Calculated properties

Compound; Symmetry; System; Method; Result
GaHfN₂; Cm; -; r2SCAN; magnetic moment per atom 0.00 μB per atom
Sn₂C; P-6m2; non-spin-polarized; r2SCAN; "density ρ 4.87 g/cm3; cohesion energy 4.61 eV/atom; density of states at the Fermi energy 0.247 per eV per atom"
Mn₂Au₂Te; Cmcm; -; r2SCAN+rVV10; "max. atomic moment 4.16 μB; saturation magnetization 0.00 T; absolute spin polarisation at the Fermi level 0.00 %; energy advantage of parallel spin alignment over the best alternative arrangement -85 meV per magnetic atom"
Ca(VO)₂(PO₄)₂; Fdd2; -; r2SCAN+U; "density ρ 3.63 g/cm3; energy relative to the most stable decomposition products -20 meV per atom"